Calculated properties

formula & system & method & remark & initial-state Ga 1s binding energy relative to the average for gallium in the defect-free film [eV] & initial-state chemical shift of the Ga 1s XPS binding energy from the same atom's defect-free value [eV] \\
\hline
amorphous InGaZnO$_{4}$ & Ga atom (bonded to 4 O; 3.56 Å from the defect) at interstitial H (charge -1; as H on metal; nearest metals Zn at 1.7 Å, Zn at 1.7 Å, In at 2.6 Å, Ga at 3.3 Å and Zn at 3.3 Å) & r2SCAN & not checked against measurements; a learned potential made the glass; usually not the lowest form at this charge; without the cell's charged background, about 0.2 eV higher per unit of positive charge; with the core hole its sign may differ & -0.35 & -0.04 \\